Simulation summary

1. SrNb6O16 in Cm: DFT-r2SCAN enthalpy of formation -3.0 eV/atom
2. OsSi2P4 in #7: DD-r2SCANH with spin-orbit coupling computed bandgap 1.3 eV
3. Cu6GaO8 in Immm: r2SCAN+U+rVV10 (remark: the magnetic order is undecided) maximum local magnetic moment 0.63 Bohr magnetons, μ_0M_s 0.06 T, energy by which FM order is favored over the best competing order -41 meV per magnetic atom
4. LaYO2 in P4mm: DFT-r2SCAN B0 52 GPa
5. RaRhAl4 in Cmcm: DFT-r2SCAN enthalpy of formation -0.3 eV/atom
6. CuPtO2 in Pmna: DFT-r2SCAN volume per atom 12 Å³ per atom
7. Mg2InTaO6 in R3: DFT-PBEsol enthalpy of formation -2.6 eV/atom
8. In4TiZr3Si6Te2 in #6: r2SCAN+rVV10 crystal elongation from the Wulff construction 1.1, ECS flatness 3.86, fraction of the Wulff shape covered by the predominant {hkl} family 68 %, mean specific surface energy of the Wulff polyhedron 0.57 J m-2, E_form (5 nm NP) -0.418 eV/atom, Wulff shape sphericity Ψ 0.66
9. Fe7Ba6O16Cl in #122: r2SCAN+U+rVV10 magnetization M 0.2 μ_B/atom
10. scheelite-type ZrSiO4, interstitial silver (Ag_i): the study of a defect (r2SCAN, against HSE06's band edges) defect formation energy for a midgap Fermi level, minimized over the allowed atomic chemical potentials 7.62 eV, E_f(Ag_i) at EF = E_VBM + Eg/2 with μ_Ag at its elemental value 7.62 eV
11. Al16Co7CaO32 in #215, neutral vacant oxygen site (VO), O-rich growth conditions: r2SCAN+U formation energy E_f 6.6 eV
12. La4IrCd6Sn6 in Im-3m: DFT-PBEsol B0 72 GPa
13. OsC3O3F2 in #144: DFT-r2SCAN ΔE vs. competing phases 22 meV atom⁻¹
14. Ni3La4O12 in #148: DFT-r2SCAN magnetization M 0.0 μ_B/atom
15. BiBO3 in #19: DFT-HSE06 computed bandgap 4.9 eV
16. Ac3SbAsN in #14: r2SCAN+rVV10 enthalpy of formation -1.5 eV/atom